crystal, case, method, remark, result
"ZnO (hexagonal, P63mc) with 6.25% Tl occupancy on the Zn site (2.6×10²¹ cm⁻³)", "neutral dopants in a periodic supercell, undoped r2SCAN lattice parameters, without SOC", DFT (r2SCAN), not checked against measurements, shift of the lowest split CBM level upon doping -0.675 eV; CB-edge spectral weight in the lowest split level 80 %; doping-induced shift of the second-lowest level of the split conduction band edge 1.545 eV; spectral weight of the first excited sublevel of the split conduction band minimum (CBM) 17 %
non-crystalline InGaZnO4 carrying 6.9 OH per nm² of surface, "surface O atom (bonded to Ga and In, and to Hf of the adsorbate; 0.4 Å below the adsorbate-free surface's top heavy atom) beside reacted Hf(NEtMe)4 (turned into C12H33HfN4 (with H from the slab, on Ga and O)), surface coverage 0.43 nm⁻²", HSE06 ΔSCF on r2SCAN+rVV10 geometries, "its lab check passed, but had no case like this; one small patch, and a learned potential made the glass; the surface is metastable, as it has a lower form; other products may be lower", BE(O 1s) relative to E_vac of the surface prior to adsorption (single-line experimental calibration) 534.54 eV; O 1s core-level shift with respect to the substrate line 0.00 eV
Cu at the Ir(111)/α-quartz SiO2(0001) coincidence interface with O-terminated SiO2, "one solute per 0.83 nm² of interface, lattice-matched at 13:4 surface cells with a 13.9° twist, mismatch strain of -0.4% and -0.4% taken up by SiO2", DFT (r2SCAN), "this method missed its lab check; an idealized interface, with no sites tried inside the SiO2; the partner has distorted; may depend strongly on the coverage; the fracture surfaces are metastable; the bare oxygen-rich face may have a lower form", "effect of solute on work of separation, per solute atom, Rice-Wang (positive = cohesion-enhancing, negative = embrittling), Ir-side fracture surface carrying the solute 0.60 eV; change in the Griffith work of interfacial separation due to the solute (solute on the Ir fracture surface) 0.12 J/m2"
surface reaction CH3CH(CH3)NH* → CH3CH(CH3)N* + H* over θ-CuAl2(101) (Al/Cu termination), -, harmonic transition-state theory on RPBE//rev-vdW-DF2, -, "log10 of the rate constant of the forward reaction in s⁻¹ at 200 °C -1.0; log10 of the rate constant of the forward reaction in s⁻¹ at 300 °C 1.5; log10 of the rate constant of the forward reaction in s⁻¹ at 400 °C 3.3; log10 of the reverse rate constant in s⁻¹ at 300 °C, per site at unit coverages 1.4"